| crystal | space group | theory | PBEsol orientation-averaged coefficient of linear thermal expansion α at 300 K in the full quasiharmonic approximation [×10⁻⁶ K⁻¹] | proportion of the expansion from γ > 0 modes offset by γ < 0 modes at 300 K in PBEsol [%] | bulk modulus at 0 K times the square of the mean linear thermal expansion coefficient at 300 K (PBEsol) [J/(m³ K²)] |
|---|---|---|---|---|---|
| tetragonal Yb₂AlGe₂ | #127 | GGA-PBEsol | 16.4 | 0.0 | 16.1 |